DFT results

1. (10-10) V2ZnN surface (P63/mmc, hexagonal), 7.4 Å slab: PBEsol+DMFT calculated energy gap 0.00 eV
2. CdAl4SbAsP2Se (Pm): DD-r²SCANH calculated energy gap 1.59 eV